Calculated properties

## Th2FeB10 (space group Pbam, no. 55)
DFT (r2SCAN) results
per-atom electron population of the occupied Th(6d) states: 2.2
occupied Th 6d band centre relative to EF: -4.39 eV
per-atom electron population of the occupied Th(5f) states: 0.7
occupied Th 5f band centre relative to EF: -2.43 eV
per-atom electron population of the occupied Fe(3d) states: 6.8
occupied Fe 3d band centre relative to EF: -2.05 eV

## Ca3Au3Sn (space group C2/m, no. 12)
DFT (r2SCAN) results
DOS(EF): 0.47 per eV per atom

## Ag2MgAlSe4 (space group I-4, no. 82)
r2SCAN+rVV10 results
bare conduction-electron plasma energy Ep: 1.65 eV
minimum Drude plasma frequency over polarization directions: 1.58 eV
first (lowest) plasmon energy: 15.07 eV
solar-weighted absorptance of an optically thick sample: 80 %
T_lum (film thickness 10 nm): 88 %
spectral extent of optical hyperbolicity: 0.00 eV

## Ti7Ni6 (space group R-3m, no. 166)
DFT (r2SCAN) results
volume scaling exponent of the magnetic moment: 3.37
bulk modulus: 164 GPa

## MgRhSn (space group P4/nmm, no. 129)
DFT (r2SCAN) results
DOS(EF): 0.56 per eV per atom

## BaSnRuO6 (space group P-31c)
DFT (r2SCAN) results
electron effective mass mn* (density of states): 6.5 mₑ
conduction band effective density of states Nc at 300 K: 4.2e+20 cm^-3
energy separation to the next conduction band of the same spin: 0.00 eV
hole effective mass mp*: 12 mₑ
effective hole mass for density of states calculations: 8.6 mₑ
hole effective density of states (Nv) at 300 K: 6.4e+20 cm^-3

## MnGe6Se8 (space group R-3, no. 148)
r2SCAN+rVV10 results
per-atom electron population of the occupied Mn(3d) states: 5.3
DOS-weighted average of E − E_VBM over occupied Mn 3d states: -3.61 eV
per-atom electron population of the occupied Ge(4s) states: 1.7
DOS-weighted average of E − E_VBM over occupied Ge 4s states: -7.11 eV
per-atom electron population of the occupied Ge(4p) states: 2.1
per-atom electron population of the occupied Se(4p) states: 4.3

## Sr3MgGa3 (space group Cmcm, no. 63)
DFT (r2SCAN) results
magnetic moment: 0.01 μB/atom

## Y2RuGa4Ge2 (space group I4/mmm, no. 139)
DFT (r2SCAN) results
shear modulus G: 48.6 GPa
elastic modulus (E): 123 GPa
Poisson coefficient: 0.27
density: 6.69 g/cm^3
bulk modulus: 89.1 GPa
universal elastic anisotropy index: 0.05

## ZnVP2O7 (space group P-1)
r2SCAN+U results
per-atom electron population of the occupied O(2p) states: 4.9
DOS-weighted average of E − E_VBM over occupied O 2p states: -6.05 eV

## Y6C2O2N (space group C2/m, no. 12)
DFT (r2SCAN) results
number of electrons outside the atoms per formula unit: 0.60

## Fr2CuVS4 (space group Fddd)
r2SCAN+rVV10 results
mean Bader effective charge QB of Fr: 0.84 e
mean Bader effective charge QB of Cu: 0.51 e
mean Bader effective charge QB of V: 1.58 e
mean Bader effective charge QB of S: -0.94 e